r²SCAN+rVV10 run on Bi2 Sr1 Zn2 (Fmmm, no. 69) finished: avg. Im ε_inter for λ from 800 to 2500 nm = 12
r2SCAN meta-GGA run on Ag1 Ba3 Pd8 (R3m, no. 160) finished: formation energy per atom = -0.47 eV atom⁻¹